Task: estimate the r²SCAN+SOC result for a cadmium-for-magnesium substitution in Mg$_3$La$_4$ (Cmmm, #65) (1/12 substitution).
Answer: DOS within ~0.4 eV of E$_F$ 1.292 states/eV per atom

Q: What does PBEsol+D3(BJ) give for Cd substituting for As (6-fold site) in As2SSe2 (C2/m) (1 in 12) (remark: doubtful: it includes the strain energy of another functional's geometry)?
A: The substitution energy is -0.14 eV.